Calculated properties

cleavage of C2H2* into CHC* and H* on CsCl-structured RuSi(110) with Ru/Si termination and 14.4 preadsorbed Si per nm², surface cell area 0.97 nm²
functional: harmonic transition-state theory on optB88-vdW//rev-vdW-DF2
remark: the same calculation in rev-vdW-DF2 missed its lab check on clean surfaces' barriers; the surface itself rearranges; an adsorbed state may be short-lived; the barrier may be too high, as the path starts above the reactants' lowest state; the barrier may be too low, as DFT didn't follow the whole path
log10 of the forward rate constant in s⁻¹ at 200 °C: -6.7
log10 of the forward rate constant in s⁻¹ at 300 °C: -3.2
log10 of the forward rate constant in s⁻¹ at 400 °C: -0.7

a-SiO2 on a-InGaZnO4, Zn atom (bonded to 4 O at 1.88 to 2.05 Å; 2.5 Å from the defect's centre; 0.6 Å into the amorphous InGaZnO4 from the interface) at interstitial H (charge +1; 0.6 Å into the amorphous SiO2 from the interface) in a stack
functional: HSE06 ΔSCF
remark: atoms' shifts narrowly missed their lab check; one small model of the interface
Zn 2p BE shift (reference: mean peak position inside the amorphous InGaZnO4, defect absent): 1.02 eV

sinoite (Si2N2O), Be diffusing interstitially, path: the lowest for long-range travel along one line, charge +2
functional: r2SCAN
remark: a rival form or path lies close; it may have changed its form; not checked against measurements
migration energy Em at ΔV/V0 = +1.5% (hydrostatic): 1.174 eV
migration energy at +2% biaxial strain in the (001) plane: 1.200 eV

CH3CH2C(ads) → CH3CHC(ads) + H(ads) on Al-terminated D023-ZrAl3(110)
functional: harmonic transition-state theory on r²SCAN+rVV10//rev-vdW-DF2
remark: the same calculation in rev-vdW-DF2 missed its lab check on barriers
log10 of the forward rate constant in s⁻¹ at 200 °C: 7.2
log10 of the forward rate constant in s⁻¹ at 300 °C: 8.1
log10 of the forward rate constant in s⁻¹ at 400 °C: 8.7
log10 kb (s⁻¹ per site, unit coverages) at 300 °C: 8.8

Al [Fm-3m], adsorbed atomic O on the (111) surface, unreconstructed, with the B step (close-packed, with a triangular microfacet), on the vicinal (332) surface with terraces 13.1 Å wide, one O per 8.5 Å of step, with O at the step, in an fcc hollow, bonded to 2 Al of the terrace and 1 Al of the step's foot
functional: RPBE on rescaled PBEsol geometries
remark: not checked against measurements
energy relative to the most stable terrace site: 0.11 eV

isolated Hf⁰–Tl⁰ atom pair, lowest state found, classical two-body scattering using the repulsive portion of V(R), COM collision energy
functional: scalar-relativistic Hartree-Fock
remark: not checked against measurements
diffusion cross section at 100 eV: 5.89 Å²
diffusion cross section at 300 eV: 3.80 Å²
diffusion cross section at 1000 eV: 2.24 Å²
diffusion cross section at 3000 eV: 1.31 Å²

Mo(CO)6/SiH3Cl thermal ALD of MoSi2 on Mo/Si-terminated tetragonal MoSi2(110), doses: 10 Pa for 2 s then 100 Pa for 10 s, with 5 s purges
functional: a mean-field microkinetic model on rev-vdW-DF2 (worse than guessing on published processes)
remark: this model missed its lab check; growth from the precursor alone may be false; the model has no sink for the precursor's carbon, so any that stays limits growth; some by-products' volatility is assumed; unlimited, CVD-like growth from an endless supply of gas, with solid C favoured; the amount may depend on the film's assumed reach; the precursor alone deposits more if its residues can form a compound; not yet steady
net Mo GPC at 400 °C: 50 atoms/nm²
net Si GPC at 400 °C: 100 atoms/nm²

OH-terminated α-cristobalite SiO2(101) with 4.9 OH nm⁻² as single silanols, reaction O-H* + GeH4 → O-GeH3* + H2 (first ligand exchange), 1.63 nm² supercell
functional: r²SCAN+rVV10
remark: not checked against measurements
energy change on reactant adsorption (adsorbed minus separated): -0.23 eV
final-state energy with the by-product desorbed, referenced to the isolated reactants: -0.21 eV
energy of reaction with all products still adsorbed, relative to the isolated reactants: -0.27 eV
energy of desorption of the volatile reaction product: 0.06 eV